Computed values

HfVAsP (space group Imm2), on the lattice of TaVAsP by PBE → ⟨d$_{NN}$⟩ 2.473 Å, mean distance between the hafnium site and the 6 closest atoms 2.604 Å
Mo$_{2}$V$_{2}$Ge$_{3}$Si$_{5}$ (space group Amm2, #38), in the Nb$_{2}$Mo$_{2}$Ge$_{3}$Si$_{5}$ lattice by r²SCAN → ⟨d$_{NN}$⟩ 2.632 Å, mean distance between the vanadium site and the 10 closest atoms 2.679 Å